Calculated properties

RbKFe2Cl6 in C2/c by r2SCAN+U+rVV10 => nearest neighbours (Fe–Cl) 2.26 Å, nearest neighbours (K–Cl) 2.98 Å, nearest neighbours (Rb–Cl) 3.27 Å
RaHI in P4/nmm by r2SCAN + SOC => valence spin splitting 0.00 meV, valence spin splitting coefficient α 0.00 eV Å, conduction spin splitting 0.00 meV, conduction spin splitting coefficient α 0.00 eV Å
Sr2Sn2Bi in Cmmm by r2SCAN+rVV10 => volume 33.1 Å³/atom
Cu4(NH3)(CN2)2 in P63mc by DFT-r2SCAN => electrons per atom (filled shells, H 1s) 0.4, band centre from the valence band top (filled shells, H 1s) -8.95 eV
FeCo2Ge2 in Pmma by DFT-r2SCAN => density 8.37 g/cm³
BaPd8P4 in I4/m by DFT-r2SCAN => formation energy -0.68 eV/atom
Ba2MnZn2As2O2 in I4/mmm by DFT-r2SCAN => electrons per atom (filled shells, Ba 5p) 5.9, band centre from the Fermi level (filled shells, Ba 5p) -13.93 eV, electrons per atom (filled shells, Mn 3d) 5.2, band centre from the Fermi level (filled shells, Mn 3d) -4.06 eV, electrons per atom (filled shells, Zn 3d) 10, band centre from the Fermi level (filled shells, Zn 3d) -8.43 eV
In3AsTe3 in Cm by r2SCAN+rVV10 => hole mass (along b) 0.19 m_e, hole mass (at 10° from the normal to the ab plane) 1.3 m_e, hole mass (at 10° from a) 7.7 m_e
Sc5Ru4Zn in P4/mmm by DFT-r2SCAN => plasma frequency 5.62 eV, rms Fermi velocity 5.81 ×10⁵ m/s, resistivity times mean free path 9.64 ×10⁻¹⁶ Ω m², lowest plasma frequency 5.22 eV, highest plasma frequency 5.81 eV, resistivity times mean free path along best axis 8.86 ×10⁻¹⁶ Ω m²
La3Ag2Zn7 in R-3m by DFT-r2SCAN => nearest neighbours (Ag–Zn) 2.71 Å, nearest neighbours (Zn–Zn) 2.78 Å, nearest neighbours (La–Ag) 3.21 Å, nearest neighbours (La–Zn) 3.26 Å
LaAuS2 in Pc by DFT-HSE06 => calculated least direct gap 2.80 eV, calculated band gap with spin-orbit coupling 2.46 eV, calculated least direct gap with spin-orbit coupling 2.64 eV
C11H9ClN4O4 in P-1 by r2SCAN+rVV10 shifted to the HSE06 gap => refractive index at long wavelengths 1.81, electronic permittivity 3.29, refractive index at 589 nm 1.88, birefringence at long wavelengths 0.362, birefringence at 589 nm 0.433, Abbe number 15